Simulation summary

transition-state theory on HSE06-D3(BJ)//r2SCAN+rVV10 run on amorphous SiO2 with 4.1 OH/nm², reaction O-H* + MoO2Cl2 → O-MoO2Cl* + HCl at a full inhibitor layer of butanoic acid (bound by nPrCOOH + OH* → C4H7O2* + H2O; 3.4 per nm²), in-plane cell area 1.45 nm², pressure of the gas 10 Pa (remark: not checked against measurements; an unconfirmed saddle; one patch of a glass that a learned potential made; the slab has a lower form; with estimated vibrations) finished: activation energy of the reaction from the adsorbed state, from the local Arrhenius slope at 400 °C = 1.73 eV, log10 of the rate constant from the adsorbed state in s⁻¹ at 400 °C = 0.2, log k_b (base 10, backward reaction, s⁻¹) at 400 °C = 12.1, log10 of the fraction of impinging molecules that react at 400 °C = -11.4